CdI2-type MgI₂, nanosheet, thickness of 2 layers by LDA → cleavage energy 0.12 J/m^2
1T-HfSe₂ (P3̄m1), nanosheet, 1L by PBE+D3(BJ) → cleavage energy 0.43 J/m^2
GaInSe₂ (Cm), nanosheet, 1L by PBE+D3(BJ) → cleavage energy 0.30 J/m^2
graphite (C) (P6₃/mmc), nanosheet, thickness of 4 layers by vdW-DF2 → cleavage energy 0.44 J/m^2